Computed values

ZrPdGe [Pnma] (r2SCAN structure, axes b < a < c) was studied in HSE06 hybrid DFT (remark: its Fermi surface is small, so slight doping could change this greatly), where its Sharvin conductance per unit area through the (001) plane equals 0.0306 ×10¹⁵ S/m², its Sharvin conductance per unit area through the (100) plane equals 0.0314 ×10¹⁵ S/m², its Sharvin conductance per unit area through the (010) plane equals 0.0471 ×10¹⁵ S/m², its Sharvin conductance per unit area through the (110) plane equals 0.0448 ×10¹⁵ S/m², its Sharvin conductance per unit area through the (101) plane equals 0.0309 ×10¹⁵ S/m² and its Sharvin conductance per unit area through the (011) plane equals 0.0440 ×10¹⁵ S/m².

An O atom (bonded to 4 In; 2.75 Å from the defect) at an O vacancy holding two H (charge +2; as one H on metal and a hydroxyl; the missing O was bonded to 4 In; nearest metals In at 2.1 Å, In at 2.2 Å, In at 2.3 Å, In at 2.3 Å and In at 3.4 Å) in amorphous In-Ga-Zn oxide (In:Ga:Zn = 10:1:1) was studied in LAK on r2SCAN geometries (remark: such values missed their lab check; a learned potential made the glass), where its oxygen-17 quadrupolar coupling C_Q equals -1.29 MHz.

TiO₂ (rutile) ((110) film clamped to the lattice of IrO2, space group Cmm2, the ideal rutile cell's axes a ≤ b, single domain at 0 K and fixed strain) was studied in GGA-PBEsol (remark: the same calculation in r2SCAN+rVV10 missed its lab check; the cell is polar, so this may be a frozen ferroelectric's response; undoped rutile TiO2 comes out much too soft), where its smallest principal value of the zero-frequency dielectric tensor equals 41.3, its intermediate principal value of the static permittivity tensor equals 65.8 and its static relative permittivity εr (maximum principal value) equals 83.0.

Within rev-vdW-DF2, Ir(Me-amd)(CO) adsorbed on Ir(111) (Me-amd: N,N'-dimethylacetamidinate) is found to have a shortest Ir-Ir bond length at the adsorbate/surface interface of 2.48 Å, a shortest adsorbate-to-substrate N–Ir bond distance of 2.08 Å, a shortest adsorbate-to-substrate C–Ir bond distance of 2.02 Å, a length of the longest C-N bond within the adsorbed species of 1.49 Å, a C–C bond length in the adsorbate of 1.51 Å and a length of the Ir–N bond in the adsorbed state of 2.14 Å.

the reaction SiH(CH3)3* → SiH(CH3)2* + CH3* on Ni(111) was studied in harmonic transition-state theory on RPBE//rev-vdW-DF2 (remark: it probably has a faster way to split; the reactant is unbound in this method, so this means little), where its lg(k_fwd/s⁻¹) at 200 °C equals -7.5, its lg(k_fwd/s⁻¹) at 300 °C equals -4.2 and its lg(k_fwd/s⁻¹) at 400 °C equals -2.0.

benzaldehyde adsorbed on 4H-SiC(0001), with one OH on each top Si atom (coverage 1.02 per nm², intact) was studied in r2SCAN+rVV10 (remark: an idealized termination), where its adsorbate net charge from Bader analysis equals 0.03 e and its adsorption-induced vacuum level shift equals -0.20 eV.

An Al atom (bonded to 3 N, and to N of the surface) of intact adsorbed Al(NMe2)3 on (0001) face of beta-Si₃N₄ bearing 6.0 NH₂ and 6.0 NH species per square nanometre (areal coverage of 0.67 per square nanometer) was studied in r2SCAN on r2SCAN+rVV10 geometries, where its ground-state QTAIM charge of Al equals 2.42 e, its q_Bader(Al) with the core hole (hole charge included) equals 2.75 e and its adsorbate Bader electron gain in the core-hole state (overstates charge transfer) equals 0.18.

t-ZrO₂:Sc (P42/nmc) with 6.25% Sc on the cation sublattice and 1.56% charge-compensating V_O on the O sublattice (polar-phase (001) in-plane lattice, ε∥ = -2%, this phase in its lowest-energy epitaxial orientation, single quasirandom Zr₃₀Sc₂O₆₃ supercell) was studied in r2SCAN+rVV10 (remark: this method missed its lab check), where its mean static relative permittivity at constant strain equals 36.2, its static κ normal to the film at fixed strain, in-plane fourfold axis equals 47.5, its minimum principal value of the static relative permittivity tensor at fixed strain equals 19.4, its second-largest principal static permittivity at constant strain equals 41.2 and its highest principal static relative permittivity at constant strain equals 48.1.

the loss of one H atom from adsorbed CH₃CH to the Co/Si-terminated CoSi(100) surface, leaving CH₃C* and H* was studied in RPBE//rev-vdW-DF2, where its activation barrier relative to the adsorbed reactant equals 0.74 eV.

the gas-phase reaction Zr(CF3)(NMe2)3 → Zr(CF3)(NMe2)2 + NMe2 was studied in a collision-limit estimate on PBE0-D3(BJ) (remark: not checked against measurements; a species has a lower, rearranged form), where its upper limit of log10 k∞ (k∞ in s⁻¹) at 200 °C equals -20.3, its upper limit of log10 k∞ (k∞ in s⁻¹) at 300 °C equals -13.2 and its upper limit of log10 k∞ (k∞ in s⁻¹) at 400 °C equals -8.3.

Within r2SCAN+rVV10, the band of the Si-H stretch of SiH bonded to three O (8 modes per cell) on α-cristobalite SiO2(101) with 4.9 Si-H per nm² (1.6 nm² cell) is found to have an average bond length for the stretching mode of 1.468 Å and a bond-parallel Cartesian force constant k∥ between the two bonded atoms of 17.7 eV/Å².

the aqueous cleavage of the Ge-Si bond of Ge(SiH3)(OH)2-SiH3 (a cluster model of SiGe) by F⁻ (1 further explicit water, etchant at 1 mol/L, an alternative to the lowest path found, associative path) was studied in r2SCAN-D4/SMD//B3LYP-D4 (remark: this method missed its lab check; with so few waters the separated reactants lie too high, so the etchant seems too reactive; ωB97M-V's barriers for Ge and SiGe are far above those from measured etch rates), where its free energy of activation ΔG_act (25 °C, max. rise from reactants or any prior minimum) equals 90.1 kJ/mol.

Within DFT-LDA, TiO₂ in the rutile structure with Al on 1 of the Ti sites and F on 1 of the O sites in 8 formula units (coherent epitaxial (101) film on SnO₂, most stable of the arrangements tested, P1 structure, in the ideal rutile frame) (remark: the same calculation in r2SCAN+rVV10 missed its lab check; for one orientation of the dopants; the cell is polar, so this may be a frozen ferroelectric's response; r2SCAN+rVV10 missed a lab check of how strain shifts anatase's soft mode; undoped rutile TiO2 comes out much too soft) is found to have a polar soft-mode frequency ωSM along a of 177 cm^-1, a soft TO mode frequency for E ∥ b of 161 cm^-1, a soft-mode wavenumber along c of 89 cm^-1, a soft-mode share of the a-axis lattice permittivity of 0.31, a b-axis soft-mode contribution normalized to the b-axis ionic dielectric constant of 0.17 and a fractional soft-mode contribution to ε_ion along c of 0.29.

Within r2SCAN+rVV10, the reaction SiH2* → SiH* + H* (decomposition of an adsorbed fragment; the group's H moves to a surface Si atom that is bonded to its site) bridging neighbouring atoms of two dimers in one row (Si and Si) on otherwise bare Si(001)-(2×1) (lateral cell area of 2.36 nm²) (remark: the reference surface relaxed to a lower form) is found to have a zero-point energy difference between transition state and initial state of -0.09 eV and a zero-point correction to ΔE_rxn of -0.01 eV.

the gas-phase dissociative electron attachment e⁻ + Ru(EtCp)Et(CO)2 → Ru(EtCp)(CO)2 + C2H5⁻ was studied in B2GP-PLYP-D3(BJ)//ωB97X-D3(BJ) (remark: not checked against measurements), where its reaction threshold energy from thermochemistry at 0 K equals 2.68 eV.

An In atom (bonded to 6 O at 2.11 to 2.32 Å) in a-In–Ga–Zn–O with cation ratio In:Ga:Zn = 3:1:2 (quenched, defect-free, sample ID 5) was studied in r2SCAN with semicore states (remark: such values missed their lab check, which had only other elements; a learned potential made the glass), where its ¹¹⁵In quadrupolar coupling constant C_Q equals 138 MHz.

AlHI₂ adsorbed on the Al-terminated (110) surface of γ-TiAl was studied in r2SCAN+rVV10//rev-vdW-DF2 (remark: the same calculation in rev-vdW-DF2 missed its lab check on binding energies; the slab's lower magnetic state isn't used), where its ΔG of adsorption at 200 °C and a pressure of 10 Pa, harmonic adsorbate model equals -1.11 eV, its ΔG of adsorption at 300 °C and a pressure of 10 Pa, harmonic adsorbate model equals -0.84 eV and its ΔG of adsorption at 400 °C and a pressure of 10 Pa, harmonic adsorbate model equals -0.57 eV.

a free-standing (100) film of 8 cation layers cut from body-centred tetragonal (P42/mnm) ZnO (indices in the a, b, c = 5.5, 5.5, 3.3 Å setting, adsorbate-free) was studied in LDA on r2SCAN+rVV10 geometries (remark: not checked against measurements), where its surface formation energy (mean of both faces) equals 0.78 J m-2, its energy referenced to the bulk hexagonal wurtzite (P63mc) crystal equals 181.7 meV per cation, its energy of the crystal that it was cut from relative to the bulk wurtzite (P63mc) phase equals 73.0 meV per cation and its abs. face-to-face vacuum-level offset equals 0.01 eV.

a peroxide O-O bond arising from self-trapping of holes (net charge +2) in amorphous In-Ga-Zn-O with [In]:[Ga]:[Zn] = 2:3:1 (on atoms within a few Å of an O site at the top of the valence band, originally bonded to Ga at 1.79 Å, In at 2.06 Å) was studied in HSE06 (relaxed in HSE06) (remark: a learned potential made the glass; not checked against measurements, and a related check on crystals missed; one site in one model), where its E_CBM - E(0/2+) equals 1.46 eV and its E(0/2+) - E_VBM equals 1.22 eV.

The reaction Zr(Me2amd)* + 3 F* → Zr vacancy + ZrF3(Me2amd)(g) (Me2amd = N,N'-dimethylacetamidinate) at a top Zr atom (originally bonded to already come out onto the surface, 6.4 Å from its site, and has 6 F) on F-covered monoclinic ZrO₂(1̄11), 18.0 F atoms/nm² (1.33 nm² supercell with the surface rebuilt) was studied in r2SCAN+rVV10 (remark: not checked against measurements; includes a rearrangement of the surface; the surface has many rebuilt forms, and lower ones may exist; the surface is metastable, as it has a lower form), where its desorption energy of the volatile etch product equals 3.03 eV.

a stack of MoS2, WS2 and MoS2 (bottom to top) in AbA BcB CbC stacking (sites lettered from the bottom, anions in capitals, strained to a common lattice) was studied in r2SCAN+rVV10 (remark: not checked against measurements), where its interlayer gap d between layers 1 and 2 from the bottom, measured between facing atomic planes equals 3.116 Å and its interlayer gap d between layers 2 and 3 from the bottom, measured between facing atomic planes equals 3.126 Å.

Cl on O's site in wurtzite BeO [P63mc] (charge +1, no free-carrier scattering, 1e20 defects/cm³, 300 K, relaxation-time approximation) was studied in PBEsol (partly with r2SCAN force constants) + T-matrix and Boltzmann transport (remark: the same calculation in r2SCAN missed its lab check on dopants that give free carriers; the defect's scattering is probably a little low), where its 50% accumulation frequency of the lattice thermal conductivity equals 7.8 THz and its MFP below which phonons contribute 50% of the lattice thermal conductivity equals 60 nm.

Within PBEsol on r2SCAN geometries, Mo_i in amorphous Ru₅₀Zr₅₀ (inserted into the largest voids, then relaxed, average over sites) (remark: the same calculation in r2SCAN missed its lab check; a learned potential made the glass; some hops end in hardly any well; other atoms move most in some hops; some hops don't start from their lowest state; single hops understate the barrier to diffusion) is found to have an Em of the easiest single hop of 1.01 eV.

Within rev-vdW-DF2, *AlHI₂ → *AlI₂ + *H over Mo(110) (remark: this method missed its lab check; no saddle, as the path falls straight to the products; a reactant or product has no intact minimum; further bonds break past the saddle) is found to have an Ea,app along the proposed path (gas-phase reactant as reference) of -4.09 eV.

Within r2SCAN-D4/SMD//B3LYP-D4, the aqueous cleavage of the Ti-N bond of Ti(NH2)3-NHTi(NH2)3 (a cluster model of a nitrogen-rich nitride of Ti) by HF2⁻ (3 additional explicit water molecules, 1 M etchant, pathway in which the metal first binds the incoming group) (remark: this method missed its lab check; the change with temperature is unreliable; the metal has fewer neighbors than in many solids, so may react far more easily than its film; the metal may hold too few waters; ωB97M-V's barriers on metals are below measured ones; forms with a further bridge, which can be much lower, were left out) is found to have a log10 of the reaction rate per bond in 1/s from the Eyring equation at 80 °C with 1 M etchant of 6.4.

Within rev-vdW-DF2, Al(N(CH₃)₂)Br₂ adspecies on the Al-terminated (110) surface of Al₃Ti is found to have a zero-point energy change on adsorption (ΔZPE) of 0.02 eV, a q_ads (Bader) of -1.12 e, a change in work function due to adsorption of one adsorbate per 1.4 nm² of 0.12 eV and a highest adsorbate normal-mode frequency (harmonic approximation) of 3005 cm^-1.

One N2 molecule in Si₂N₂O glass (most stable location in one simulation box, center-to-nearest-atom distance in undisturbed glass: 2.38 Å, shortest contact: N···O 2.51 Å) was studied in rev-vdW-DF2 on r2SCAN+rVV10 geometries (remark: not checked against measurements; a learned potential made the glass; for the intact gas, which may also react with the glass), where its E_sol (vs. free gas, < 0 if bound) equals 0.91 eV.

Within r2SCAN+rVV10, a full inhibitor layer of butanal (bound by butanal → C4H7O* + ½ H2) on clean Co(0001) (6.1 molecules per nm² in a 1.47 nm² surface cell) (remark: this method missed its lab check on layers' densities and losses) is found to have a mean per-molecule reaction energy (ΔE) of -0.88 eV and a re-adsorption reaction energy of the least strongly bound molecule of -0.89 eV.

Within rev-vdW-DF2, one F atom filling a single Al vacancy 4.2 Å beneath the Al/Ni-terminated (110) facet of NiAl (structural relaxation displaces fluorine from the site) (remark: this method missed its lab check on pure metals) is found to have a substitution energy of F for Al (F referenced to gas-phase HF minus ½ H₂, Al to solid Al) of 3.42 eV.

Within r2SCAN meta-GGA, the point defect Zr_Al in Zr₃Al [Pm3̄m] is found to have a defect relaxation volume (108-site supercell) of 11.8 Å³.

An N atom (bonded to 3 C, and to Ru of the surface; one of 2 alike) of intact adsorbed 1,3-dimethylimidazol-2-ylidene on Ru(0001), with a quarter layer of O in hcp hollows (2×2) (coverage 0.99 per nm²) was studied in r2SCAN ΔSCF on r2SCAN+rVV10 geometries (remark: not checked against measurements; a bond of the surface opens), where its core-level N 1s binding-energy shift (relative to N bonded to 3 C in gaseous IMe, after adding the adsorbate-free surface's work function) equals -0.07 eV, its initial-state part of the N 1s shift (relative to N bonded to 3 C in gaseous IMe, after adding the adsorbate-free surface's work function) equals 2.75 eV and its final-state (screening) part of the N 1s shift (relative to N bonded to 3 C in gaseous IMe, after adding the adsorbate-free surface's work function) equals -2.82 eV.

The point defect Feᵢ in GaN (charge +3, spin 5/2, about C3v symmetry, nucleus: Ga with 4 N at 1.84 to 2.15 Å and 1 Fe at 2.43 Å, 2.43 Å from the atom with the most spin, mean of 3 alike) was studied in HSE06 hybrid DFT, where its ⁶⁹Ga nuclear quadrupole coupling eQV_zz/h equals -54.1 MHz, its electric field gradient asymmetry parameter equals 0.85, its net spin within the atom's Voronoi cell equals -0.006 electrons, its s-orbital spin population in the atom's PAW sphere equals -0.006 electrons, its spin-up minus spin-down p occupation in the atom's PAW sphere equals -0.008 electrons and its integrated d spin density inside the atomic PAW sphere equals 0.007 electrons.